Relaxed structures from a DFT study of Si on Ta's site at the ⟨100⟩ edge dislocation in Ta (Im-3m)

They can include metastable forms and reference structures, such as a clean host or a free molecule. Learned potentials proposed many of the starting structures, and made any amorphous part.

The defect in the dipole's cell (SiTa407), relaxed in PBEsol with the first 192 atoms held:
408
Lattice="28.0768 0 0 0.112 27.8346 2.3206 0 0 9.2825" pbc="T T T"
Ta 5.327 1.472 2.318
Ta 8.729 1.502 2.318
Ta 3.347 3.497 2.319
Ta 10.697 3.538 2.317
Ta 7.019 3.828 2.317
Ta 16.106 5.436 2.319
Ta 26.097 5.458 2.318
Ta 1.37 5.593 2.318
Ta 12.763 5.572 2.317
Ta 4.778 5.749 2.321
Ta 9.258 5.774 2.313
Ta 17.836 7.697 2.318
Ta 21.106 7.659 2.319
Ta 24.381 7.711 2.319
Ta 14.589 7.81 2.318
Ta 27.636 7.831 2.318
Ta 2.739 8.019 2.319
Ta 11.427 8.005 2.315
Ta 5.71 8.284 2.317
Ta 8.484 8.375 2.315
Ta 19.503 10.005 2.319
Ta 22.727 10.01 2.32
Ta 16.317 10.117 2.317
Ta 25.921 10.127 2.32
Ta 0.963 10.323 2.319
Ta 13.211 10.316 2.317
Ta 4.005 10.595 2.318
Ta 10.188 10.617 2.316
Ta 7.082 10.804 2.316
Ta 14.852 12.637 2.318
Ta 27.404 12.641 2.318
Ta 2.404 12.882 2.318
Ta 11.787 12.89 2.317
Ta 5.515 13.109 2.318
Ta 8.672 13.114 2.316
Ta 3.933 15.4 2.317
Ta 10.266 15.406 2.318
Ta 7.101 15.495 2.317
Ta 5.497 17.825 2.317
Ta 8.721 17.83 2.318
Ta 7.118 20.176 2.318
Ta 5.461 22.47 2.318
Ta 8.789 22.482 2.318
Ta 7.131 24.783 2.318
Ta 5.442 27.041 2.318
Ta 8.841 27.06 2.318
Ta 3.553 1.359 4.638
Ta 10.469 1.425 4.638
Ta 7.043 1.525 4.638
Ta 1.551 3.376 4.639
Ta 12.562 3.352 4.638
Ta 5.207 3.688 4.639
Ta 8.789 3.801 4.638
Ta 14.436 5.5 4.639
Ta 27.765 5.52 4.638
Ta 11.097 5.629 4.637
Ta 3.053 5.663 4.64
Ta 6.778 5.936 4.645
Ta 16.206 7.748 4.639
Ta 19.47 7.666 4.639
Ta 22.744 7.674 4.64
Ta 26.014 7.767 4.639
Ta 1.161 7.909 4.639
Ta 12.992 7.902 4.637
Ta 4.266 8.111 4.638
Ta 9.918 8.076 4.635
Ta 7.119 8.6 4.637
Ta 17.903 10.046 4.639
Ta 21.115 9.994 4.641
Ta 24.33 10.056 4.641
Ta 14.75 10.207 4.638
Ta 27.495 10.216 4.64
Ta 2.487 10.444 4.639
Ta 11.692 10.442 4.636
Ta 5.509 10.768 4.638
Ta 8.679 10.779 4.637
Ta 0.867 12.76 4.639
Ta 13.315 12.758 4.638
Ta 3.943 13.016 4.638
Ta 10.246 13.026 4.637
Ta 7.096 13.143 4.637
Ta 2.367 15.309 4.639
Ta 11.829 15.316 4.639
Ta 5.514 15.464 4.637
Ta 8.687 15.472 4.638
Ta 3.894 17.779 4.637
Ta 7.109 17.841 4.638
Ta 10.322 17.789 4.639
Ta 5.48 20.161 4.638
Ta 8.754 20.169 4.639
Ta 7.124 22.491 4.639
Ta 5.441 24.76 4.639
Ta 8.823 24.775 4.639
Ta 3.726 26.98 4.638
Ta 10.546 27.007 4.639
Ta 7.143 27.07 4.639
Ta 5.327 1.472 6.959
Ta 8.729 1.501 6.959
Ta 3.347 3.497 6.96
Ta 10.697 3.538 6.958
Ta 7.019 3.828 6.959
Ta 16.106 5.436 6.96
Ta 26.097 5.458 6.959
Ta 1.37 5.593 6.959
Ta 12.763 5.572 6.958
Ta 4.778 5.749 6.962
Ta 9.258 5.774 6.954
Ta 17.836 7.697 6.96
Ta 21.106 7.659 6.961
Ta 24.381 7.711 6.96
Ta 14.589 7.81 6.959
Ta 27.636 7.831 6.959
Ta 2.739 8.019 6.96
Ta 11.427 8.005 6.956
Ta 5.71 8.284 6.958
Ta 8.484 8.375 6.956
Ta 19.503 10.005 6.96
Ta 22.727 10.01 6.962
Ta 16.317 10.117 6.959
Ta 25.921 10.127 6.961
Ta 0.963 10.323 6.96
Ta 13.211 10.316 6.958
Ta 4.005 10.595 6.959
Ta 10.188 10.617 6.957
Ta 7.082 10.804 6.958
Ta 14.852 12.637 6.959
Ta 27.404 12.641 6.96
Ta 2.404 12.882 6.959
Ta 11.787 12.89 6.958
Ta 5.515 13.109 6.959
Ta 8.672 13.114 6.957
Ta 3.933 15.4 6.958
Ta 10.266 15.406 6.959
Ta 7.101 15.495 6.958
Ta 5.497 17.825 6.958
Ta 8.721 17.83 6.959
Ta 7.118 20.176 6.959
Ta 5.461 22.47 6.96
Ta 8.789 22.482 6.959
Ta 7.131 24.783 6.959
Ta 5.442 27.041 6.959
Ta 8.841 27.06 6.96
Ta 3.553 1.359 9.279
Ta 10.469 1.425 9.279
Ta 7.043 1.525 9.279
Ta 1.551 3.376 9.28
Ta 12.562 3.352 9.279
Ta 5.206 3.688 9.28
Ta 8.789 3.801 9.279
Ta 14.436 5.5 9.28
Ta 27.765 5.52 9.279
Ta 11.097 5.629 9.277
Ta 3.053 5.663 9.281
Ta 6.778 5.936 9.285
Ta 16.206 7.748 9.28
Ta 19.47 7.666 9.28
Ta 22.744 7.674 9.281
Ta 26.014 7.767 9.28
Ta 1.161 7.909 9.28
Ta 12.992 7.902 9.277
Ta 4.266 8.111 9.279
Ta 9.918 8.076 9.276
Ta 7.119 8.6 9.277
Ta 17.903 10.046 9.279
Ta 21.115 9.994 9.281
Ta 24.33 10.056 9.282
Ta 14.75 10.207 9.279
Ta 27.495 10.216 9.28
Ta 2.487 10.444 9.28
Ta 11.692 10.442 9.277
Ta 5.509 10.768 9.279
Ta 8.679 10.779 9.277
Ta 0.867 12.76 9.28
Ta 13.315 12.758 9.279
Ta 3.943 13.016 9.279
Ta 10.246 13.026 9.278
Ta 7.096 13.143 9.278
Ta 2.367 15.309 9.279
Ta 11.829 15.316 9.28
Ta 5.514 15.464 9.278
Ta 8.687 15.472 9.279
Ta 3.894 17.779 9.278
Ta 7.109 17.841 9.278
Ta 10.322 17.789 9.28
Ta 5.48 20.161 9.279
Ta 8.754 20.169 9.28
Ta 7.125 22.491 9.279
Ta 5.441 24.76 9.28
Ta 8.823 24.775 9.28
Ta 3.726 26.98 9.279
Ta 10.546 27.007 9.279
Ta 7.143 27.07 9.279
Ta 19.206 22 2.076
Ta 23.221 22.029 2.115
Ta 19.375 0.783 2.318
Ta 22.795 0.792 2.319
Ta 15.93 0.925 2.319
Ta 26.245 0.946 2.319
Ta 1.734 1.206 2.318
Ta 12.314 1.231 2.318
Ta 17.711 3.105 2.318
Ta 21.093 3.053 2.319
Ta 24.475 3.122 2.318
Ta 14.3 3.255 2.318
Ta 27.89 3.275 2.318
Ta 19.436 5.356 2.319
Ta 22.764 5.366 2.318
Ta 21.124 12.344 2.316
Ta 17.961 12.425 2.317
Ta 24.29 12.434 2.318
Ta 19.552 14.723 2.31
Ta 22.71 14.733 2.309
Ta 16.438 14.931 2.316
Ta 25.822 14.943 2.316
Ta 0.82 15.194 2.319
Ta 13.372 15.198 2.319
Ta 21.14 17.017 2.31
Ta 18.027 17.192 2.302
Ta 24.229 17.219 2.302
Ta 15.008 17.512 2.323
Ta 27.263 17.511 2.322
Ta 2.302 17.709 2.319
Ta 11.907 17.72 2.321
Ta 19.707 19.372 2.306
Ta 22.528 19.44 2.328
Ta 16.802 19.832 2.329
Ta 25.478 19.826 2.327
Ta 0.58 20.008 2.322
Ta 13.646 20.024 2.324
Ta 3.84 20.125 2.318
Ta 10.392 20.14 2.319
Ta 26.833 22.238 2.324
Ta 15.485 22.26 2.321
Ta 2.122 22.377 2.321
Ta 12.13 22.397 2.32
Ta 21.194 24.097 2.286
Ta 17.585 24.247 2.328
Ta 24.805 24.279 2.32
Ta 0.32 24.548 2.322
Ta 13.939 24.573 2.321
Ta 3.752 24.711 2.32
Ta 10.517 24.729 2.319
Ta 19.466 26.377 2.315
Ta 22.915 26.388 2.316
Ta 15.926 26.578 2.333
Ta 26.463 26.597 2.331
Ta 1.976 26.873 2.32
Ta 12.283 26.91 2.319
Ta 21.084 0.786 4.635
Ta 17.658 0.854 4.63
Ta 24.513 0.868 4.631
Ta 14.155 1.052 4.636
Ta 28.014 1.067 4.636
Ta 19.402 3.074 4.636
Ta 22.784 3.083 4.635
Ta 16.01 3.174 4.636
Ta 26.174 3.191 4.636
Ta 17.768 5.391 4.638
Ta 21.101 5.352 4.637
Ta 24.432 5.408 4.637
Ta 19.537 12.356 4.64
Ta 22.713 12.362 4.641
Ta 16.397 12.519 4.639
Ta 25.856 12.528 4.639
Ta 21.132 14.669 4.64
Ta 17.984 14.797 4.641
Ta 24.277 14.811 4.639
Ta 14.91 15.078 4.639
Ta 27.355 15.08 4.639
Ta 19.546 17.032 4.64
Ta 22.717 17.051 4.64
Ta 16.532 17.382 4.64
Ta 25.736 17.387 4.639
Ta 0.728 17.622 4.639
Ta 13.476 17.631 4.639
Ta 21.108 19.202 4.64
Ta 18.324 19.702 4.641
Ta 23.945 19.708 4.639
Ta 15.255 19.932 4.641
Ta 27.04 19.925 4.639
Ta 2.203 20.072 4.639
Ta 12.027 20.091 4.639
Ta 21.311 21.855 4.642
Ta 17.26 22.183 4.641
Ta 25.066 22.166 4.639
Ta 0.433 22.308 4.64
Ta 13.816 22.327 4.639
Ta 3.791 22.428 4.64
Ta 10.459 22.449 4.638
Ta 19.455 24.048 4.639
Ta 22.951 24.084 4.639
Ta 15.744 24.43 4.639
Ta 26.603 24.419 4.639
Ta 2.049 24.639 4.639
Ta 12.216 24.661 4.639
Ta 21.184 26.312 4.639
Ta 17.748 26.42 4.64
Ta 24.651 26.448 4.639
Ta 0.186 26.733 4.639
Ta 14.087 26.749 4.638
Ta 15.925 26.578 6.946
Ta 26.462 26.596 6.947
Ta 19.37 0.825 6.959
Ta 22.801 0.837 6.96
Ta 15.92 0.944 6.96
Ta 26.255 0.965 6.96
Ta 1.736 1.207 6.959
Ta 12.314 1.232 6.959
Ta 17.713 3.115 6.96
Ta 21.093 3.073 6.96
Ta 24.474 3.132 6.959
Ta 14.299 3.255 6.96
Ta 27.89 3.275 6.959
Ta 19.436 5.362 6.96
Ta 22.764 5.371 6.96
Ta 21.124 12.344 6.965
Ta 17.96 12.425 6.962
Ta 24.29 12.435 6.962
Ta 19.553 14.723 6.971
Ta 22.711 14.733 6.97
Ta 16.438 14.931 6.963
Ta 25.822 14.943 6.963
Ta 0.821 15.194 6.959
Ta 13.372 15.198 6.958
Ta 21.141 17.018 6.971
Ta 18.026 17.191 6.978
Ta 24.23 17.221 6.976
Ta 15.009 17.512 6.957
Ta 27.263 17.51 6.957
Ta 2.302 17.709 6.956
Ta 11.907 17.72 6.957
Ta 19.705 19.371 6.975
Ta 22.527 19.442 6.95
Ta 16.802 19.832 6.953
Ta 25.478 19.826 6.951
Ta 0.58 20.007 6.956
Ta 13.646 20.024 6.956
Ta 3.84 20.125 6.958
Ta 10.392 20.141 6.959
Ta 26.834 22.238 6.955
Ta 15.486 22.26 6.959
Ta 2.121 22.377 6.958
Ta 12.13 22.396 6.957
Ta 21.193 24.098 6.993
Ta 17.586 24.246 6.952
Ta 24.806 24.279 6.958
Ta 0.32 24.548 6.956
Ta 13.939 24.573 6.957
Ta 3.751 24.711 6.959
Ta 10.517 24.73 6.959
Ta 19.465 26.377 6.964
Ta 22.915 26.388 6.963
Ta 1.976 26.873 6.957
Ta 12.283 26.91 6.956
Ta 19.21 21.999 7.213
Ta 23.221 22.031 7.165
Ta 21.085 0.786 9.285
Ta 17.658 0.853 9.289
Ta 24.513 0.869 9.289
Ta 14.155 1.053 9.283
Ta 28.013 1.068 9.283
Ta 19.403 3.073 9.284
Ta 22.784 3.083 9.284
Ta 16.011 3.173 9.283
Ta 26.174 3.192 9.283
Ta 17.769 5.391 9.282
Ta 21.1 5.351 9.283
Ta 24.432 5.408 9.281
Ta 19.539 12.368 9.281
Ta 22.71 12.375 9.282
Ta 16.398 12.517 9.28
Ta 25.854 12.527 9.28
Ta 21.131 14.715 9.281
Ta 17.992 14.815 9.281
Ta 24.269 14.83 9.281
Ta 14.902 15.063 9.28
Ta 27.361 15.068 9.28
Ta 19.596 17.133 9.281
Ta 22.672 17.155 9.28
Ta 16.517 17.347 9.282
Ta 25.743 17.36 9.28
Ta 0.735 17.619 9.28
Ta 13.466 17.626 9.281
Ta 18.263 19.648 9.283
Ta 23.998 19.669 9.28
Ta 21.131 19.8 9.281
Ta 15.225 19.915 9.282
Ta 27.066 19.906 9.28
Ta 2.208 20.072 9.28
Ta 12.023 20.092 9.28
Ta 17.133 22.169 9.282
Ta 25.212 22.162 9.281
Ta 0.444 22.311 9.281
Ta 13.808 22.332 9.28
Ta 3.787 22.429 9.28
Si 21.213 22.435 9.282
Ta 10.462 22.45 9.279
Ta 19.307 24.242 9.282
Ta 23.073 24.27 9.281
Ta 15.714 24.471 9.28
Ta 26.646 24.464 9.28
Ta 2.051 24.643 9.281
Ta 12.214 24.666 9.28
Ta 21.19 26.412 9.279
Ta 17.675 26.501 9.28
Ta 24.717 26.523 9.281
Ta 0.19 26.742 9.28
Ta 14.088 26.756 9.28

The defect in the dipole's cell (SiTa407), relaxed in PBEsol with the first 194 atoms held:
408
Lattice="28.0768 0 0 0.112 27.8346 2.3206 0 0 9.2825" pbc="T T T"
Ta 19.383 0.775 2.318
Ta 22.782 0.793 2.319
Ta 15.951 0.914 2.319
Ta 26.24 0.953 2.319
Ta 17.715 3.101 2.318
Ta 21.093 3.052 2.319
Ta 24.468 3.122 2.318
Ta 14.313 3.249 2.318
Ta 27.883 3.274 2.318
Ta 3.347 3.497 2.319
Ta 10.697 3.538 2.317
Ta 7.019 3.828 2.317
Ta 16.106 5.436 2.319
Ta 19.435 5.353 2.319
Ta 22.764 5.365 2.319
Ta 26.097 5.458 2.318
Ta 1.37 5.593 2.318
Ta 12.763 5.572 2.317
Ta 4.778 5.749 2.321
Ta 9.258 5.774 2.313
Ta 17.836 7.697 2.318
Ta 21.106 7.659 2.319
Ta 24.381 7.711 2.319
Ta 14.589 7.81 2.318
Ta 27.636 7.831 2.318
Ta 2.739 8.019 2.319
Ta 11.427 8.005 2.315
Ta 5.71 8.284 2.317
Ta 8.484 8.375 2.315
Ta 19.503 10.005 2.319
Ta 22.727 10.01 2.32
Ta 16.317 10.117 2.317
Ta 25.921 10.127 2.32
Ta 0.963 10.323 2.319
Ta 13.211 10.316 2.317
Ta 21.123 12.34 2.32
Ta 17.958 12.429 2.319
Ta 24.292 12.435 2.32
Ta 19.552 14.721 2.321
Ta 22.71 14.726 2.319
Ta 21.143 17.031 2.32
Ta 19.74 19.46 2.322
Ta 22.514 19.551 2.32
Ta 18.967 22.061 2.325
Ta 23.446 22.086 2.318
Ta 21.206 24.007 2.319
Ta 19.495 26.333 2.319
Ta 22.897 26.362 2.319
Ta 17.678 0.828 4.639
Ta 21.081 0.765 4.639
Ta 24.498 0.855 4.64
Ta 19.401 3.06 4.639
Ta 22.783 3.075 4.639
Ta 16.023 3.164 4.639
Ta 26.164 3.188 4.639
Ta 1.551 3.376 4.639
Ta 12.562 3.352 4.638
Ta 5.207 3.688 4.639
Ta 8.789 3.801 4.638
Ta 21.1 5.344 4.639
Ta 17.769 5.387 4.64
Ta 24.431 5.407 4.639
Ta 14.436 5.5 4.639
Ta 27.765 5.52 4.638
Ta 11.097 5.629 4.637
Ta 3.053 5.663 4.64
Ta 6.778 5.936 4.645
Ta 16.206 7.748 4.639
Ta 19.47 7.666 4.639
Ta 22.744 7.674 4.64
Ta 26.014 7.767 4.639
Ta 1.161 7.909 4.639
Ta 12.992 7.902 4.637
Ta 4.266 8.111 4.638
Ta 9.918 8.076 4.635
Ta 7.119 8.6 4.637
Ta 17.903 10.046 4.639
Ta 21.115 9.994 4.641
Ta 24.33 10.056 4.641
Ta 14.75 10.207 4.638
Ta 27.495 10.216 4.64
Ta 19.537 12.363 4.64
Ta 22.71 12.371 4.641
Ta 16.396 12.52 4.639
Ta 25.858 12.526 4.64
Ta 21.129 14.691 4.641
Ta 17.979 14.809 4.641
Ta 24.281 14.818 4.64
Ta 19.545 17.056 4.641
Ta 22.715 17.067 4.64
Ta 21.105 19.235 4.641
Ta 21.446 21.899 4.638
Ta 19.435 24.034 4.64
Ta 23.018 24.146 4.639
Ta 21.181 26.31 4.64
Ta 17.755 26.41 4.64
Ta 24.671 26.476 4.64
Ta 19.383 0.775 6.96
Ta 22.782 0.793 6.96
Ta 15.951 0.914 6.96
Ta 26.24 0.953 6.96
Ta 17.715 3.101 6.96
Ta 21.093 3.052 6.96
Ta 24.468 3.122 6.959
Ta 14.313 3.249 6.96
Ta 27.883 3.274 6.959
Ta 3.347 3.497 6.96
Ta 10.697 3.538 6.958
Ta 7.019 3.828 6.959
Ta 16.106 5.436 6.96
Ta 19.435 5.353 6.96
Ta 22.764 5.365 6.96
Ta 26.097 5.458 6.959
Ta 1.37 5.593 6.959
Ta 12.763 5.572 6.958
Ta 4.778 5.749 6.962
Ta 9.258 5.774 6.954
Ta 17.836 7.697 6.96
Ta 21.106 7.659 6.961
Ta 24.381 7.711 6.96
Ta 14.589 7.81 6.959
Ta 27.636 7.831 6.959
Ta 2.739 8.019 6.96
Ta 11.427 8.005 6.956
Ta 5.71 8.284 6.958
Ta 8.484 8.375 6.956
Ta 19.503 10.005 6.96
Ta 22.727 10.01 6.962
Ta 16.317 10.117 6.959
Ta 25.921 10.127 6.961
Ta 0.963 10.323 6.96
Ta 13.211 10.316 6.958
Ta 21.123 12.34 6.962
Ta 17.958 12.429 6.96
Ta 24.292 12.435 6.961
Ta 19.552 14.721 6.962
Ta 22.71 14.726 6.961
Ta 21.143 17.031 6.961
Ta 19.741 19.461 6.963
Ta 22.515 19.551 6.961
Ta 18.966 22.062 6.966
Ta 23.446 22.086 6.959
Ta 21.206 24.007 6.961
Ta 19.495 26.333 6.96
Ta 22.897 26.362 6.96
Ta 17.678 0.828 9.28
Ta 21.081 0.765 9.28
Ta 24.498 0.855 9.281
Ta 19.401 3.06 9.28
Ta 22.783 3.075 9.28
Ta 16.023 3.164 9.28
Ta 26.164 3.188 9.28
Ta 1.551 3.376 9.28
Ta 12.562 3.352 9.279
Ta 5.206 3.688 9.28
Ta 8.789 3.801 9.279
Ta 21.1 5.343 9.28
Ta 17.769 5.387 9.281
Ta 24.431 5.407 9.279
Ta 14.436 5.5 9.28
Ta 27.765 5.52 9.279
Ta 11.097 5.629 9.277
Ta 3.053 5.663 9.281
Ta 6.778 5.936 9.285
Ta 16.206 7.748 9.28
Ta 19.47 7.666 9.28
Ta 22.744 7.674 9.281
Ta 26.014 7.767 9.28
Ta 1.161 7.909 9.28
Ta 12.992 7.902 9.277
Ta 4.266 8.111 9.279
Ta 9.918 8.076 9.276
Ta 7.119 8.6 9.277
Ta 17.903 10.046 9.279
Ta 21.115 9.994 9.281
Ta 24.33 10.056 9.282
Ta 14.75 10.207 9.279
Ta 27.495 10.216 9.28
Ta 19.537 12.363 9.281
Ta 22.71 12.371 9.282
Ta 16.395 12.52 9.279
Ta 25.858 12.526 9.28
Ta 21.129 14.691 9.282
Ta 17.979 14.809 9.282
Ta 24.282 14.818 9.281
Ta 19.545 17.056 9.282
Ta 22.715 17.067 9.281
Ta 21.105 19.235 9.282
Ta 21.447 21.899 9.277
Ta 19.435 24.034 9.281
Ta 23.018 24.146 9.28
Ta 21.181 26.31 9.28
Ta 17.755 26.41 9.281
Ta 24.671 26.476 9.281
Ta 1.741 1.213 2.317
Ta 12.308 1.242 2.317
Ta 5.327 1.472 2.319
Ta 8.73 1.501 2.32
Ta 4.004 10.597 2.318
Ta 10.188 10.619 2.316
Ta 7.081 10.803 2.316
Ta 14.85 12.64 2.318
Ta 27.406 12.644 2.319
Ta 2.405 12.886 2.318
Ta 11.785 12.894 2.317
Ta 5.513 13.105 2.317
Ta 8.672 13.111 2.316
Ta 16.436 14.946 2.32
Ta 25.822 14.954 2.319
Ta 0.825 15.199 2.319
Ta 13.369 15.202 2.318
Ta 3.94 15.405 2.317
Ta 10.258 15.411 2.317
Ta 7.1 15.481 2.316
Ta 18.034 17.219 2.32
Ta 24.222 17.24 2.318
Ta 15.009 17.52 2.32
Ta 27.265 17.514 2.318
Ta 2.308 17.711 2.318
Ta 11.902 17.721 2.319
Ta 5.503 17.833 2.317
Ta 8.715 17.837 2.316
Ta 16.792 19.83 2.322
Ta 25.49 19.816 2.319
Ta 0.598 20.004 2.32
Ta 13.626 20.025 2.318
Ta 3.841 20.119 2.318
Ta 10.392 20.133 2.317
Ta 7.118 20.169 2.317
Ta 26.86 22.241 2.32
Ta 15.454 22.262 2.319
Ta 2.137 22.374 2.32
Ta 12.109 22.396 2.317
Ta 5.471 22.454 2.319
Ta 8.778 22.465 2.317
Ta 17.524 24.296 2.319
Ta 24.88 24.337 2.318
Ta 0.347 24.557 2.318
Ta 13.905 24.581 2.318
Ta 3.766 24.706 2.319
Ta 10.5 24.727 2.318
Ta 7.133 24.796 2.318
Ta 15.911 26.591 2.319
Ta 26.488 26.618 2.319
Ta 1.987 26.877 2.317
Ta 12.272 26.917 2.317
Ta 5.443 27.039 2.317
Ta 8.84 27.057 2.318
Ta 14.16 1.058 4.639
Ta 28.018 1.078 4.639
Ta 3.552 1.357 4.638
Ta 10.472 1.423 4.638
Ta 7.043 1.521 4.638
Ta 2.487 10.445 4.64
Ta 11.692 10.444 4.636
Ta 5.509 10.769 4.639
Ta 8.679 10.779 4.638
Ta 0.868 12.763 4.639
Ta 13.314 12.761 4.638
Ta 3.945 13.021 4.639
Ta 10.243 13.031 4.637
Ta 7.096 13.147 4.636
Ta 14.907 15.08 4.639
Ta 27.36 15.077 4.639
Ta 2.371 15.314 4.639
Ta 11.825 15.32 4.639
Ta 5.516 15.472 4.643
Ta 8.684 15.479 4.644
Ta 16.53 17.395 4.642
Ta 25.739 17.391 4.638
Ta 0.736 17.622 4.643
Ta 13.467 17.632 4.643
Ta 3.907 17.782 4.638
Ta 7.11 17.842 4.634
Ta 10.308 17.792 4.64
Ta 23.957 19.724 4.639
Ta 18.306 19.761 4.642
Ta 15.228 19.933 4.641
Ta 27.067 19.925 4.639
Ta 2.23 20.067 4.643
Ta 11.998 20.085 4.643
Ta 5.496 20.157 4.648
Ta 8.74 20.164 4.643
Ta 17.125 22.207 4.641
Ta 25.174 22.171 4.639
Ta 0.468 22.311 4.643
Ta 13.779 22.33 4.642
Ta 3.808 22.422 4.64
Ta 10.441 22.443 4.636
Ta 7.125 22.475 4.647
Ta 15.657 24.481 4.639
Ta 26.677 24.457 4.639
Ta 2.067 24.641 4.639
Ta 5.45 24.746 4.646
Ta 12.195 24.664 4.638
Ta 8.816 24.762 4.645
Ta 0.21 26.754 4.639
Ta 14.06 26.775 4.638
Ta 3.732 26.974 4.636
Ta 10.542 27.001 4.636
Ta 7.143 27.066 4.638
Ta 1.741 1.213 6.96
Ta 12.308 1.241 6.96
Ta 5.327 1.472 6.957
Ta 8.73 1.501 6.957
Ta 4.003 10.598 6.959
Ta 10.189 10.619 6.958
Ta 7.081 10.805 6.958
Ta 14.851 12.639 6.959
Ta 27.404 12.642 6.96
Ta 2.405 12.886 6.96
Ta 11.785 12.895 6.958
Ta 5.516 13.111 6.958
Ta 8.669 13.117 6.957
Ta 16.436 14.947 6.961
Ta 25.822 14.955 6.96
Ta 0.825 15.2 6.96
Ta 13.368 15.205 6.96
Ta 3.932 15.399 6.958
Ta 10.265 15.406 6.959
Ta 7.101 15.505 6.957
Ta 18.036 17.218 6.961
Ta 24.22 17.239 6.96
Ta 15.01 17.521 6.961
Ta 27.264 17.512 6.96
Ta 2.322 17.715 6.959
Ta 11.888 17.726 6.96
Ta 5.517 17.849 6.957
Ta 8.7 17.854 6.959
Ta 16.795 19.83 6.964
Ta 25.488 19.816 6.959
Ta 0.585 20.001 6.96
Ta 13.639 20.023 6.961
Ta 3.868 20.122 6.959
Ta 10.361 20.135 6.959
Si 7.122 20.199 6.959
Ta 26.858 22.24 6.961
Ta 15.457 22.262 6.961
Ta 2.146 22.37 6.96
Ta 12.099 22.391 6.958
Ta 5.471 22.462 6.959
Ta 8.781 22.476 6.958
Ta 17.523 24.297 6.961
Ta 24.879 24.336 6.959
Ta 0.349 24.555 6.96
Ta 13.904 24.58 6.959
Ta 3.757 24.714 6.96
Ta 10.51 24.735 6.959
Ta 7.132 24.775 6.959
Ta 15.913 26.592 6.96
Ta 26.486 26.619 6.96
Ta 1.988 26.878 6.958
Ta 12.27 26.917 6.958
Ta 5.443 27.04 6.958
Ta 8.842 27.059 6.959
Ta 14.16 1.058 9.28
Ta 28.018 1.078 9.281
Ta 3.554 1.355 9.28
Ta 10.468 1.421 9.279
Ta 7.043 1.524 9.28
Ta 2.487 10.446 9.281
Ta 11.692 10.443 9.278
Ta 5.509 10.769 9.278
Ta 8.679 10.779 9.277
Ta 0.868 12.763 9.28
Ta 13.313 12.761 9.279
Ta 3.945 13.021 9.28
Ta 10.243 13.031 9.278
Ta 7.095 13.147 9.279
Ta 14.906 15.079 9.281
Ta 27.36 15.078 9.281
Ta 2.371 15.313 9.28
Ta 11.824 15.32 9.28
Ta 5.515 15.472 9.271
Ta 8.683 15.48 9.273
Ta 16.53 17.394 9.283
Ta 25.738 17.392 9.28
Ta 0.737 17.623 9.277
Ta 13.467 17.631 9.277
Ta 3.907 17.783 9.278
Ta 7.108 17.842 9.281
Ta 10.309 17.791 9.279
Ta 23.958 19.724 9.281
Ta 18.307 19.76 9.284
Ta 15.229 19.933 9.283
Ta 27.066 19.926 9.281
Ta 2.23 20.068 9.277
Ta 11.998 20.085 9.276
Ta 5.495 20.158 9.272
Ta 8.739 20.164 9.271
Ta 17.124 22.206 9.283
Ta 25.174 22.171 9.28
Ta 0.469 22.311 9.278
Ta 13.779 22.33 9.276
Ta 3.808 22.423 9.28
Ta 10.441 22.443 9.279
Ta 7.124 22.475 9.269
Ta 15.657 24.481 9.281
Ta 26.677 24.457 9.28
Ta 2.067 24.641 9.28
Ta 5.45 24.746 9.273
Ta 12.195 24.664 9.279
Ta 8.816 24.761 9.272
Ta 0.21 26.754 9.279
Ta 14.06 26.775 9.279
Ta 3.731 26.974 9.281
Ta 10.542 27.001 9.281
Ta 7.143 27.066 9.28
